According to r2SCAN+U, Ca2Ti3O8 [C2/m] has an energy of formation of -3.4 eV per atom.
At the r2SCAN meta-GGA level, Co3Al2Si [No. 164] shows an energy of formation of -0.5 eV per atom.
According to r2SCAN meta-GGA, Li5Ba3Cu2 [No. 127] has an energy of formation of 0.0 eV per atom.
At the r2SCAN meta-GGA level, Sc2Cu3 [I4/mmm] shows an energy of formation of -0.2 eV per atom.
At the r2SCAN+rVV10 level, CuCd2AlTe4 [No. 121] shows an energy of formation of -0.4 eV per atom.
According to r2SCAN+rVV10, Rh4In3Ga [P4/mmm] has an energy of formation of -0.6 eV per atom.
At the r2SCANh level, Nd2Pd2O5 [P42/m] shows an energy of formation of -2.4 eV per atom.
At the HSE06 hybrid DFT level, Ag2HgGeSe4 [I-4] shows an energy of formation of -0.3 eV per atom.